crystal  space group  functional  result
Y<sub>2</sub>Ni<sub>6</sub>B  R-3m, no. 166  r²SCAN  mean Bader charge on yttrium atoms 1.60 e; mean Bader charge on nickel atoms -0.46 e; mean Bader charge on boron atoms -0.46 e
Y6ZnSn2  P-62m  r²SCAN  mean Bader charge on yttrium atoms 1.26 e; mean Bader charge on zinc atoms -2.68 e; mean Bader charge on tin atoms -2.43 e
MgZrPtGa  F-43m  r²SCAN  mean Bader charge on magnesium atoms 1.60 e; mean Bader charge on zirconium atoms 1.54 e; mean Bader charge on platinum atoms -2.27 e; mean Bader charge on gallium atoms -0.88 e
MgHf  P4/nmm  r²SCAN  mean Bader charge on magnesium atoms 0.70 e; mean Bader charge on hafnium atoms -0.61 e